DFT results

Q: What does r²SCAN give for the La-Y-In compound La8YIn2 (No. 71)?
A: The states at the Fermi level per eV per atom of its element (La 5d) is 1.05, the states at the Fermi level per eV per atom of its element (La 4f) is 0.11, the states at the Fermi level per eV per atom of its element (Y 4d) is 1.02, the states at the Fermi level per eV per atom of its element (In 5s) is 0.061 and the states at the Fermi level per eV per atom of its element (In 5p) is 0.38.

Task: estimate the r2SCAN+U result for Sr2Cu2GaAlO7 (Ima2).
Answer: electrons per atom (filled shells, Al 3p) 0.7, band centre from the valence band top (filled shells, Al 3p) -4.10 eV, electrons per atom (filled shells, O 2p) 5.2 and band centre from the valence band top (filled shells, O 2p) -2.29 eV

Q: What does r²SCAN give for the Hf-Ru-Au compound Hf3Ru2Au (No. 123)?
A: The wavelength (dip in reflectance) is 430 nm and the reflectance (dip in reflectance) is 39 %.

Task: estimate the r²SCAN result for Rb3Sr2PtO6 (C2/m).
Answer: theoretical band gap 0.16 eV